Si(100)-(2×1), with one H on each dimer atom, reaction Si-H* + SiH3(NMe2) → Si-SiH3* + HNMe2 (ligand exchange on a hydrogen-ended surface), 1.18 nm² cell by transition-state theory on r2SCAN+rVV10 (remark: not checked against measurements) → log10 of the pseudo-first-order rate constant (s⁻¹) for reaction of a free site with the gas at 1 Torr and 100 °C -9.1, log10 of the pseudo-first-order rate constant (s⁻¹) for reaction of a free site with the gas at 1 Torr and 200 °C -7.1, log10 of the pseudo-first-order rate constant (s⁻¹) for reaction of a free site with the gas at 1 Torr and 300 °C -5.7, log10 of the pseudo-first-order rate constant (s⁻¹) for reaction of a free site with the gas at 1 Torr and 400 °C -4.8, log10(kf/s⁻¹) at 100 °C starting from the adsorbed pre-reaction complex -2.0, log10(kf/s⁻¹) at 200 °C starting from the adsorbed pre-reaction complex 0.9
Ge(110), with one H on each top Ge atom, etch step (*Ge)(*GeH)2GeF + HCl(g) → (*GeH)2GeClF + *GeH (HCl breaking the Ge-Ge back bond), 1.36 nm² cell by transition-state theory on RPBE//r2SCAN+rVV10 (remark: r2SCAN+rVV10 missed its lab check on barriers) → log₁₀[r(1 Torr, 25 °C)/s⁻¹] for reaction from the gas phase (r per free site) -28.5, log₁₀[r(1 Torr, 250 °C)/s⁻¹] for reaction from the gas phase (r per free site) -14.8, log₁₀[r(1 Torr, 600 °C)/s⁻¹] for reaction from the gas phase (r per free site) -7.4
clean SnO2(110) (rutile), ligand transfer O* + CF4 → O-CF3* + F*, which hands F to a top Sn atom (originally bonded to 5 O), 1.29 nm² cell by transition-state theory on r2SCAN+rVV10 (remark: not checked against measurements; sensitive to the slab's thickness) → log10 of the rate of passing over the activation barrier in s⁻¹ per available site, gas reactant at 1 Torr, 150 °C -14.6, log10 of the rate of passing over the activation barrier in s⁻¹ per available site, gas reactant at 1 Torr, 250 °C -11.4, log10 of the rate of passing over the activation barrier in s⁻¹ per available site, gas reactant at 1 Torr, 350 °C -9.1, log10 of the rate coefficient in s⁻¹ for crossing the activation barrier from the adsorbed state, 150 °C -9.4, log10 of the rate coefficient in s⁻¹ for crossing the activation barrier from the adsorbed state, 250 °C -5.3, log10 of the rate coefficient in s⁻¹ for crossing the activation barrier from the adsorbed state, 350 °C -2.5
hydroxylated anatase-phase TiO2 (001), terminal OH site density 4.7 per nm², reaction OH* + EtOH → OEt* + H2O (surface group's replacement), 1.28 nm² cell by transition-state theory on r2SCAN+rVV10 (remark: not checked against measurements; the products lie above the transition state) → log10 of the gas-surface reaction rate in s⁻¹ per free site at a reactant gas pressure of 1 Torr and 400 °C 4.4, lg(k/s⁻¹), adsorbed state → TS, at 100 °C 8.8, lg(k/s⁻¹), adsorbed state → TS, at 200 °C 9.7, lg(k/s⁻¹), adsorbed state → TS, at 300 °C 10.2, lg(k/s⁻¹), adsorbed state → TS, at 400 °C 10.6